## Ag<sub>2</sub>MgO<sub>4</sub> (I4<sub>1</sub>/a, No. 88)
DFT-HSE06 results
theoretical E<sub>g</sub>: 2.37 eV

## Ba<sub>2</sub>O(SeO<sub>4</sub>) (P2<sub>1</sub>/c, No. 14)
DFT-r2SCAN results
heat of formation: -2.10 eV atom⁻¹

## ZnCN<sub>2</sub> (I-42d, No. 122)
r2SCAN+rVV10 results
smallest principal effective mass of holes: 1.03 m0
hole effective mass in the heaviest direction: 4.69 m0
abs(E<sub>v</sub>↑ − E<sub>v</sub>↓): 0.00 eV
energy separation between the highest and second-highest valence bands at the VBM k-point: 0.10 eV

## corundum-type Ti<sub>2</sub>O<sub>3</sub>(01-12)
DFT-r2SCAN results
surface energy σ: 1.26 J/m2

## chalcopyrite MgSnAs<sub>2</sub> (I-42d, No. 122)
r2SCAN+rVV10 results
cell volume per atom: 27.4 Å^3/atom

## La2Sn2SiO9 (C2/m)
DFT-r2SCAN results
cell volume per atom: 13.4 Å^3/atom

## chalcostibite-type CuSbSe<sub>2</sub>, neutral Sb vacancy defect
r2SCAN+rVV10 results
ΔM<sub>tot</sub> per vacancy: 0.00 Bohr magnetons

## Li<sub>5</sub>Cu<sub>2</sub>Ni<sub>3</sub>O<sub>10</sub> (P-1, No. 2)
DFT-r2SCAN results
largest site-resolved magnetic moment: 0.95 Bohr magnetons
saturation magnetisation μ_0M_s: 0.00 T